{"compound": "GeSi2", "space_group": "C2/m", "system": "neutral Si vacancy (site 2 of 4), 36-atom cell, Si-rich", "method": "MACE-MPA-0 (machine-learned potential)", "E_f [eV]": 2.19}
{"compound": "monoclinic ordered InP₀.₆Sb₀.₄", "space_group": "Cm", "system": "neutral phosphorus antisite on the indium site (site 5 of 5), 30-atom cell, from the pure elements", "method": "PBEsol+D3(BJ)", "remark": "doubtful: it includes the strain energy of another functional's geometry", "E_f [eV]": 2.31}
{"compound": "monoclinic TaWS₄", "space_group": "Cm", "system": "neutral sulfur-site vacancy (site 1 of 4), 36-atom cell, from the pure elements", "method": "r2SCAN+rVV10", "remark": "doubtful: it includes the strain energy of another functional's geometry", "E_f [eV]": 3.56}
{"compound": "monoclinic ordered In₀.₈Al₀.₂As₀.₂P₀.₈", "space_group": "Cm", "system": "neutral interstitial lithium atom, 30-atom cell, from the pure elements", "method": "SevenNet-l3i5 (machine-learned potential)", "E_f [eV]": -0.46}
{"compound": "monoclinic Ge₇Si₅", "space_group": "Cm", "system": "neutral silicon-site vacancy (site 4 of 5), 36-atom cell, Si-rich", "method": "DFT-PBE", "remark": "doubtful: it includes the strain energy of another functional's geometry", "E_f [eV]": 2.23}
{"compound": "tetragonal LaCuOSe", "space_group": "P4/nmm", "system": "neutral lanthanum-site vacancy, 32-atom cell, from the pure elements", "method": "MACE-MPA-0 (machine-learned potential)", "E_f [eV]": 7.81}
{"compound": "hexagonal W₂MoN₃", "space_group": "P6̄m2", "system": "neutral molybdenum-site vacancy, 24-atom cell, from the pure elements", "method": "PET-OMat-S (machine-learned potential)", "E_f [eV]": -1.22}
{"compound": "Bi5SbSeTe5", "space_group": "P3m1", "system": "neutral Bi vacancy (site 1 of 5), 36-atom cell, from the pure elements", "method": "PBE+D3(BJ)", "E_f [eV]": 1.73}
{"compound": "ZrSSe", "space_group": "P3m1", "system": "neutral S-on-Se antisite (site 2 of 3), 36-atom cell, from the pure elements", "method": "PBE+D3(BJ)", "E_f [eV]": -0.49}
{"compound": "Cd2PI", "space_group": "P3m1", "system": "neutral Cd vacancy (4-fold site), 36-atom cell, from the pure elements", "method": "MACE-MPA-0 (machine-learned potential)", "E_f [eV]": 0.43}
{"compound": "monoclinic ordered Ge₀.₂₅Sn₀.₇₅O₂", "space_group": "P2/m", "system": "neutral tin-site vacancy (site 1 of 2), 48-atom cell, from the pure elements", "method": "MACE-MPA-0+D3(BJ) (machine-learned potential)", "E_f [eV]": 11.41}
{"compound": "rhombohedral TiSn₂Se₆", "space_group": "R3̄", "system": "neutral interstitial lithium atom, 36-atom cell, from the pure elements", "method": "optB88-vdW", "remark": "doubtful: it includes the strain energy of another functional's geometry", "E_f [eV]": -2.10}
{"compound": "trigonal ordered In₀.₅Al₀.₅As₀.₅P₀.₅", "space_group": "P3m1", "system": "neutral native phosphorus interstitial, 36-atom cell, from the pure elements", "method": "SevenNet-0 (machine-learned potential)", "E_f [eV]": 1.44}
{"compound": "hexagonal ReRuB₄", "space_group": "P6̄m2", "system": "neutral ruthenium-site vacancy, 24-atom cell, from the pure elements", "method": "DFT-r2SCAN", "E_f [eV]": 4.09}
{"compound": "trigonal TiNb₂MoN₄", "space_group": "P3m1", "system": "neutral niobium antisite on the molybdenum site, 32-atom cell, from the pure elements", "method": "PET-OMat-S (machine-learned potential)", "E_f [eV]": -1.43}
{"compound": "trigonal Ga₆N₅As", "space_group": "P3m1", "system": "neutral gallium-site vacancy (site 6 of 6), 36-atom cell, from the pure elements", "method": "vdW-DF-C09", "remark": "doubtful: it includes the strain energy of another functional's geometry", "E_f [eV]": -2.23}
{"compound": "monoclinic CoNiAl₂", "space_group": "P2₁", "system": "neutral nickel antisite on the cobalt site, 32-atom cell, from the pure elements", "method": "PET-OMat-S (machine-learned potential)", "E_f [eV]": -0.47}
{"compound": "trigonal ordered Cd₀.₅Zn₀.₅S", "space_group": "P3m1", "system": "neutral cadmium antisite on the zinc site, 36-atom cell, from the pure elements", "method": "optB88-vdW", "remark": "doubtful: it includes the strain energy of another functional's geometry", "E_f [eV]": 0.44}
{"compound": "orthorhombic Nb₂W₃", "space_group": "Fmmm", "system": "neutral tungsten-site vacancy (14-fold site), 35-atom cell, Nb-rich", "method": "DFT-r2SCAN", "E_f [eV]": 4.18}
{"compound": "monoclinic ordered Pt₂Ge₀.₂₅Si₀.₇₅", "space_group": "C2/m", "system": "neutral germanium antisite on the silicon site (site 2 of 2), 24-atom cell, from the pure elements", "method": "PET-OMat-S (machine-learned potential)", "E_f [eV]": 0.96}
{"compound": "tetragonal ordered Mg₀.₇₅Cd₀.₁₂₅Zn₀.₁₂₅O", "space_group": "P4/mmm", "system": "neutral oxygen-site vacancy (next to 2 Cd and 4 Mg), 32-atom cell, from the pure elements", "method": "DFT-PBEsol", "E_f [eV]": 3.89}
{"compound": "hexagonal SrAu₅", "space_group": "P6/mmm", "system": "neutral gold-site vacancy (6-fold site), 36-atom cell, Au-rich", "method": "PBE+D3(BJ)", "remark": "doubtful: it includes the strain energy of another functional's geometry", "E_f [eV]": 0.63}
{"compound": "rhombohedral ordered Cd₀.₅Hg₀.₅S", "space_group": "R3m", "system": "neutral sulfur-site vacancy (next to 1 Cd and 3 Hg), 28-atom cell, from the pure elements", "method": "SevenNet-0 (machine-learned potential)", "E_f [eV]": 1.51}
{"compound": "rutile-type SiO₂", "system": "neutral native oxygen interstitial, 24-atom cell, Si-rich", "method": "DFT-r2SCAN", "remark": "doubtful: it includes the strain energy of another functional's geometry", "E_f [eV]": 10.09}